{"compound": "(1 1 0) Pt5Al surface", "space_group": "P4/mmm, tetragonal", "system": "9.8 Å thick film", "method": "HSE06", "remark": "doubtful: it includes the strain energy of another functional's geometry", "surface energy [J/m2]": 1.8}
{"compound": "(0 1 0) Cs2AgCl7 surface", "space_group": "I4/mmm, tetragonal", "system": "15.1 Å thick film", "method": "mBEEF", "remark": "doubtful: it includes the strain energy of another functional's geometry", "surface energy [J/m2]": 0.1}